r²SCAN, of the electrons alone, at long wavelengths gives ZnNa$_2$GeO$_4$ (Pc) a birefringence of 0.025 and a refractive index of 1.696.

HSE06, of the electrons alone, at long wavelengths predicts that β-Mo$_2$ZrO$_8$ has a birefringence of 0.064 and a refractive index of 2.039.

r²SCAN, of the electrons alone, at long wavelengths gives TaTl$_3$O$_4$ (P6$_3$) a birefringence of 0.047 and a refractive index of 1.938.

HSE06, of the electrons alone, at long wavelengths predicts that KBrO4 (I41/a) has a birefringence of 0.003 and a refractive index of 1.496.

HSE06, on the structure from r²SCAN+U, of the electrons alone, at long wavelengths gives pseudobrookite-type Ti$_2$FeO$_5$ a birefringence of 0.100 and a refractive index of 2.250.

r²SCAN, of the electrons alone, at long wavelengths predicts that SrIn2O4 (Pnma) has a birefringence of 0.047 and a refractive index of 2.045.

HSE06, on the structure from r²SCAN+U, of the electrons alone, at long wavelengths gives MoGaO$_4$ (I4$_1$md) a birefringence of 0.071 and a refractive index of 2.303.

r²SCANh, of the electrons alone, at long wavelengths predicts that Nb$_2$Hg$_2$O$_7$ (Fd$\bar{3}$m) has a birefringence of 0.000 and a refractive index of 2.494.

r²SCAN, of the electrons alone, at long wavelengths predicts that Sr2BeSi2O7 (P-421m) has a birefringence of 0.024 and a refractive index of 1.679.

r²SCANh, of the electrons alone, at long wavelengths predicts that Nb$_4$Li$_2$O$_{11}$ (C2/c) has a birefringence of 0.090 and a refractive index of 2.254.

HSE06+D3, of the electrons alone, at long wavelengths gives Ga$_5$La$_3$O$_{12}$ (Ia$\bar{3}$d) a birefringence of 0.000 and a refractive index of 1.943.

r²SCANh, of the electrons alone, at long wavelengths predicts that TaLaCa$_2$O$_6$ (Pc) has a birefringence of 0.038 and a refractive index of 1.982.